HISS gives extra H atom at an interstitial site near the amorphous HfO₂/amorphous InGaZnO₄ interface (1.9 Å inside a-InGaZnO₄ from interface 1, O coordination number 1 (q = +1) and 1 (q = -1)) (remark: one site in one model; shallow levels aren't counted; its depth differs with its charge) a stable charge across the gap of amorphous InGaZnO4 of 1 e.